Simulation summary

formula, space group, case, method, remark, result
bismuth telluroiodide, -, "2D slab, -0.75% equibiaxial in-plane strain", LDA, -, ΔE vs. the undeformed cell 0.755 meV atom⁻¹; average in-plane stress (tensile positive) -0.315 N/m
LuPdIn, P-62m, ε_biax = +1% in the (0001) plane, PET-MAD-S 1.6 (machine-learned potential), -, ΔE vs. the undeformed cell 0.882 meV atom⁻¹; average in-plane stress (tensile positive) 0.727 GPa
NbWMo₂Ge₈, Pmmm, "ε = +2% along [100], all other strain components zero", MACE-MPA-0 (machine-learned potential), -, ΔE vs. the undeformed cell 5.032 meV atom⁻¹; uniaxial normal stress (compression negative) 4.967 GPa
ReSTe, F-43m, ε_biax = +0.75% in the (001) plane, SevenNet-0 (machine-learned potential), -, ΔE vs. the undeformed cell 0.388 meV atom⁻¹; average in-plane stress (tensile positive) 0.364 GPa
Al2In2BiAs2Sb, Pmm2, "-3% uniaxial strain along [010], other dimensions held", PBE+D3, -, ΔE vs. the undeformed cell 7.882 meV atom⁻¹; uniaxial normal stress (compression negative) -2.704 GPa
WTi₂V₂C₅, R3m, ε_biax = +2.4% in the (0001) plane, PET-MAD-S 1.6 (machine-learned potential), -, ΔE vs. the undeformed cell 15.87 meV atom⁻¹; average in-plane stress (tensile positive) 10.67 GPa
ScLaBiFeO₆, R3, "ε_[0001] = -1.5%, uniaxial", SevenNet-l3i5 (machine-learned potential), not the ground state, ΔE vs. the undeformed cell 0.958 meV atom⁻¹; uniaxial normal stress (compression negative) -1.563 GPa
Ba₂TiSnO₆, P4/mmm, ε_biax = -1% in the (110) plane, PBE, -, ΔE vs. the undeformed cell 2.836 meV atom⁻¹; average in-plane stress (tensile positive) -3.310 GPa
InGaAsSb, Pmm2, ε_biax = +0.75% in the (010) plane, PBEsol+D3(BJ), -, ΔE vs. the undeformed cell 0.893 meV atom⁻¹; average in-plane stress (tensile positive) 0.840 GPa
Hf₂ZrTiO₈, Cmmm, ε_biax = +1.2% in the (010) plane, PBEsol, -, ΔE vs. the undeformed cell 5.572 meV atom⁻¹; average in-plane stress (tensile positive) 6.433 GPa
cubic cesium lead bromide, Pm-3m, strained +3.6% in shear between [001] and [110], PBEsol, -, ΔE vs. the undeformed cell 0.652 meV atom⁻¹; tangential stress 0.143 GPa
YInSc5N7, Cm, "+2% biaxial strain in the (001) plane, other dimensions held", PBEsol, doubtful, ΔE vs. the undeformed cell 13.22 meV atom⁻¹
Sb₄Se₃SI₄, Pm, "ε_[100] = +2%, uniaxial", PET-OMAD-S+D3(BJ) (machine-learned potential), -, ΔE vs. the undeformed cell 1.209 meV atom⁻¹; uniaxial normal stress (compression negative) 0.704 GPa
cubic barium zirconate, Pm-3m, ε_biax = -1% in the (110) plane, AM05, -, ΔE vs. the undeformed cell 3.078 meV atom⁻¹; average in-plane stress (tensile positive) -3.271 GPa
Ti₂PtNiSi₂, Pmn2₁, ε_biax = -0.75% in the (010) plane, SevenNet-l3i5 (machine-learned potential), -, ΔE vs. the undeformed cell 1.272 meV atom⁻¹; average in-plane stress (tensile positive) -1.917 GPa
ordered W₀.₇₅Mo₀.₂₅S₂, P-6m2, "(0001) in-plane biaxial strain of -4.5%, no out-of-plane cell relaxation", PBE+D3(BJ), -, ΔE vs. the undeformed cell 74.30 meV atom⁻¹; average in-plane stress (tensile positive) -16.47 GPa